Formula, Space group, System, Method, Remark, Result
rhombohedral AlGaPSb, R3m, "(11-20)-oriented surface, thickness t = 8.2 Å", revPBE, -, electron affinity χ 4.02 eV
pyrochlore calcium pyroniobate, -, "substitutional Zr impurity at the Nb site, site fraction 1/8", DFT-PBE, doubtful, total spin magnetic moment of the cell 0.000 μ_B; max. atomic spin moment m_s 0.000 μ_B